At the HSE06 on r2SCAN geometries level, an O atom (bonded to 1 In and 2 Zn; 3.80 Å from the defect) at interstitial H (charge -1; as H on metal; nearest metals Zn at 1.6 Å, In at 2.0 Å, Zn at 3.0 Å, Ga at 3.1 Å and Zn at 3.2 Å) in amorphous indium gallium zinc oxide with an atomic ratio of In:Ga:Zn = 5:1:6 (remark: such values missed their lab check; a learned potential made the glass; usually not the lowest form at this charge) shows a C_Q(¹⁷O) of -3.61 MHz. According to LAK on r2SCAN geometries, an O atom (bonded to 2 In and 1 Zn; 2.61 Å from the defect) at interstitial H (charge -1; as H on metal; nearest metals In at 1.8 Å, In at 2.0 Å, Ga at 3.0 Å, Ga at 3.0 Å and In at 3.1 Å) in InGaZnO4 in the amorphous state (remark: such values missed their lab check; a learned potential made the glass; usually not the lowest form at this charge; includes a lasting rearrangement of the glass) has a C_Q(¹⁷O) of 5.00 MHz. According to LAK on r2SCAN geometries, an O atom (bonded to 3 Zn; 3.27 Å from the defect) at an O vacancy (charge +2; the missing O was bonded to 1 Ga and 3 Zn; nearest metals Ga at 2.1 Å, Zn at 2.4 Å, Zn at 2.4 Å, Zn at 2.6 Å and Zn at 2.9 Å) in amorphous indium gallium zinc oxide with an atomic ratio of In:Ga:Zn = 1:3:6 (remark: such values missed their lab check; a learned potential made the glass; includes a lasting rearrangement of the glass) has a C_Q(¹⁷O) of 4.73 MHz. At the HSE06 on r2SCAN geometries level, an O atom (bonded to 3 Zn; 3.82 Å from the defect) at interstitial H (charge -1; as a hydroxyl; nearest metals Zn at 2.4 Å, Zn at 2.4 Å, Zn at 2.6 Å, Zn at 2.6 Å and Zn at 2.7 Å) in a-Ga-Zn-O (cation ratio Ga:Zn = 1:5) (remark: such values missed their lab check; a learned potential made the glass; metals trap two of the electrons, and in HSE06 such forms are almost never as stable as charge +1; includes a lasting rearrangement of the glass) shows a C_Q(¹⁷O) of 4.22 MHz. At the r2SCAN with semicore states level, an O atom (bonded to 3 Ga at 1.83 to 1.89 Å) in amorphous Ga-Zn oxide (Ga:Zn = 5:1) (defect-free, quenched sample 1) (remark: such values missed their lab check; a learned potential made the glass) shows a C_Q(¹⁷O) of 4.73 MHz. At the HSE06 on r2SCAN geometries level, an O atom (bonded to 1 In and 2 Zn; to 2 In and 2 Zn without the defect; 2.49 Å from the defect) at an O vacancy holding one H (charge -1; as H on metal; the missing O was bonded to 1 Ga and 2 Zn; nearest metals Ga at 1.9 Å, Zn at 2.0 Å, Zn at 2.5 Å, Zn at 3.5 Å and Zn at 3.6 Å) in amorphous indium gallium zinc oxide with an atomic ratio of In:Ga:Zn = 1:1:4 (remark: such values missed their lab check; a learned potential made the glass; metals trap two of the electrons, and in HSE06 such forms are almost never as stable as charge +1; includes a lasting rearrangement of the glass) shows a C_Q(¹⁷O) of 4.70 MHz. According to LAK on r2SCAN geometries, an O atom (of a hydroxyl; neighbours In at 2.24 Å (which has 5 O), In at 2.29 Å (6 O), In at 2.31 Å (5 O); H at 0.986 Å; 0.99 Å from the defect) at an O vacancy holding two H (charge +2; as one H on metal and a hydroxyl; the missing O was bonded to 1 In, 1 Ga and 1 Zn; nearest metals Ga at 1.8 Å, Zn at 2.1 Å, In at 2.1 Å, Ga at 3.0 Å and Zn at 3.6 Å) in amorphous indium gallium zinc oxide with an atomic ratio of In:Ga:Zn = 2:1:1 (remark: such values missed their lab check; a learned potential made the glass; includes a lasting rearrangement of the glass) has a C_Q(¹⁷O) of -4.94 MHz and an EFG asymmetry parameter η of 0.45. At the HSE06 on r2SCAN geometries level, an O atom (bonded to 3 In and 1 Zn; 3.39 Å from the defect) at an O vacancy (charge +2; the missing O was bonded to 2 In, 1 Ga and 1 Zn; nearest metals Ga at 2.1 Å, Zn at 2.4 Å, In at 2.4 Å, In at 2.6 Å and Ga at 3.2 Å) in amorphous indium gallium zinc oxide with an atomic ratio of In:Ga:Zn = 2:1:2 (remark: such values missed their lab check; a learned potential made the glass) shows a C_Q(¹⁷O) of 1.28 MHz. According to LAK on r2SCAN geometries, an O atom (bonded to 4 Zn; 3.39 Å from the defect) at an O vacancy (charge +2; the missing O was bonded to 1 In and 3 Zn; nearest metals Zn at 1.9 Å, In at 2.6 Å, Zn at 2.7 Å, Zn at 2.7 Å and Zn at 3.1 Å) in a-In-Zn-O (cation ratio In:Zn = 1:3) (remark: such values missed their lab check; a learned potential made the glass) has a C_Q(¹⁷O) of -2.26 MHz. According to r2SCAN with semicore states, an O atom (bonded to 2 In and 1 Ga at 1.88 to 2.13 Å) in amorphous indium gallium zinc oxide with an atomic ratio of In:Ga:Zn = 4:1:1 (defect-free quenched configuration #1) (remark: such values missed their lab check; a learned potential made the glass) has a C_Q(¹⁷O) of 4.54 MHz. According to r²SCAN, an O atom (bonded to 2 In, 1 Ga and 1 Zn; 2.53 Å from the defect) at an O vacancy holding two H (charge +2; as one H on metal and a hydroxyl; the missing O was bonded to 1 In and 3 Zn; nearest metals In at 2.0 Å, Zn at 2.1 Å, Zn at 2.3 Å, Zn at 2.8 Å and Zn at 3.1 Å) in amorphous indium gallium zinc oxide with an atomic ratio of In:Ga:Zn = 3:1:1 (remark: such values missed their lab check; a learned potential made the glass) has a C_Q(¹⁷O) of 2.72 MHz and an EFG asymmetry parameter η of 0.89. At the HSE06 on r2SCAN geometries level, an O atom (bonded to 3 Ga at 1.83 to 1.96 Å) in amorphous indium gallium zinc oxide with an atomic ratio of In:Ga:Zn = 2:3:1 (defect-free quenched configuration #2) (remark: such values missed their lab check; a learned potential made the glass) shows a C_Q(¹⁷O) of 5.46 MHz.